Task: estimate the HSE06+D3(BJ) result for In2Se5S (P1) (+1% uniaxial strain along [001]).
Answer: softest optical mode frequency at q = 0 (negative if unstable) 38.39 1/cm

Q: What does GGA-PBEsol give for YCoF6 (R-3) (on the lattice of InCoF6) (remark: without LO-TO splitting)?
A: The maximum zone-center phonon frequency (no LO-TO splitting) is 588 1/cm.

Task: estimate the GGA-PBEsol result for Ba$_{2}$Cu$_{2}$HfSe$_{3}$S$_{2}$ (C2/m).
Answer: transverse acoustic velocity v$_{T}$ in polycrystalline form 2.115 km s⁻¹ and Debye characteristic temperature from elastic data 247.2 K

Q: What does HISS give for HfNi5 (Cmmm)?
A: The V/N is 11.8 Å³ per atom.

Q: What does r²SCAN+D4 give for Na3TeF (Pm-3m) (+1.2% uniaxial strain along [111])?
A: The energy relative to the unstrained structure is 0.512 meV/atom and the longitudinal stress in uniaxial tension (+) or compression (−) is 0.675 GPa.

Q: What does MACE-MPA-0 (machine-learned potential) give for Ca$_{2}$Co$_{3}$Cu (R$\bar{3}$m)?
A: The Voigt–Reuss–Hill shear modulus is 35.45 GPa, the isotropic Young's modulus in the Voigt–Reuss–Hill (VRH) scheme is 93.03 GPa, the elastic stiffness c11 is 144.3 GPa, the elastic stiffness c12 is 73.01 GPa, the elastic stiffness c13 is 48.10 GPa and the elastic stiffness c33 is 123.7 GPa.

Q: What does r²SCAN give for V$_{3}$Te$_{4}$ (P6$_{3}$/m) (remark: without LO-TO splitting)?
A: The maximum zone-center phonon frequency (no LO-TO splitting) is 290 1/cm.

Task: estimate the HSE result for ordered MgAl$_{1.5}$In$_{1.5}$ (C222).
Answer: calculated energy band gap 0.00 eV

Task: estimate the GGA-PBEsol result for MnCoNi$_{4}$ (Pmm2) (under 5 GPa).
Answer: mean density of states in a window of roughly ±0.2 eV centred on E$_{F}$ 1.466 states/eV per atom, spin polarization near the Fermi level -7.21 % and maximum local spin moment 1.972 μ_B

Task: estimate the r²SCAN+D3(BJ) result for orthorhombic Bi$_{2}$S$_{3}$ (biaxially strained by +1.5% in the (100) plane, cell otherwise fixed).
Answer: mean nearest-neighbour distance 2.645 Å, min. S–1NN distance 2.592 Å and distance from sulfur to the furthest atom in its first coordination sphere 3.046 Å

Q: What does SCAN+rVV10 give for ordered Cs$_{1.5}$Rb$_{0.5}$N$_{3}$Cl (P4)?
A: The V/N is 24.4 Å³ per atom.

Task: estimate the GGA-PBEsol result for cubic double perovskite Pb$_{2}$InNbO$_{6}$.
Answer: softest optical mode frequency at q = 0 (negative if unstable) -179.8 1/cm, average ε$_{∞}$ 6.938, direction-averaged n(0) 2.634 and extraordinary minus ordinary refractive index 0.000